{"formula": "LiAuS2", "sg": "No. 131", "xc": "r²SCAN", "cell volume per atom [Å³/atom]": 20.2}
{"formula": "Na4AgBr5", "sg": "No. 166", "xc": "optB86b-vdW", "magnetic moment per atom [μ_B/atom]": 0.00}
{"formula": "U2IrGa3", "sg": "No. 51", "xc": "PBE", "maximum local magnetic moment [Bohr magnetons]": 1.84, "μ_0M_s [T]": 0.43, "Fermi-level spin polarization magnitude [%]": 43, "energy advantage of parallel spin alignment over the best alternative arrangement [meV per magnetic atom]": 1}
{"formula": "NpO2(CO3)", "sg": "No. 44", "xc": "r²SCAN+rVV10", "magnetic moment per atom [μ_B/atom]": 0.00}
{"formula": "La9Mg5Al2", "sg": "P4/mmm", "xc": "r²SCAN", "magnetic moment per atom [μ_B/atom]": 0.00}
{"formula": "vanadium dioxide (VO2)", "sg": "No. 227", "xc": "PBE", "maximum local magnetic moment [Bohr magnetons]": 0.74, "μ_0M_s [T]": 0.17, "Fermi-level spin polarization magnitude [%]": 84, "energy advantage of parallel spin alignment over the best alternative arrangement [meV per magnetic atom]": 18}
{"formula": "cesium hexafluorophosphate (CsPF6)", "sg": "No. 148", "xc": "DD-RSH-CAM with spin-orbit coupling", "theoretical DD-RSH-CAM E_g(min. direct) − E_g(fundamental) [eV]": 0.17}
{"formula": "Cs2CdTiTe4", "sg": "No. 121", "xc": "HSE06", "theoretical energy band gap [eV]": 2.24}